Simulation summary

PbSi5 (11-20) surface in No. 156, thickness t = 6.0 Å by LDA → electron work function 4.73 eV
MnFe, (101) thin film, film thickness ~8 Å, {111}-oriented with respect to the parent cubic axes, Pt in place of the outermost Mn by PBE (remark: doubtful) → DOS spin polarization near EF -8.07 %, maximum local spin moment 1.904 Bohr magnetons
TiPdSi2 in No. 11 by r2SCAN (remark: doubtful: the average over energy may be far from the value at the Fermi level itself, and can even change the other way) → density of states within about 0.4 eV of the Fermi energy 0.367 states/eV per atom
Sn4GeSeTe4 in No. 8, Se_{Sn}⁰ center (site 4 of 4), relative to the pure elements, supercell of 30 atoms by PBE (remark: doubtful: it includes the strain energy of another functional's geometry) → energy of formation 1.28 eV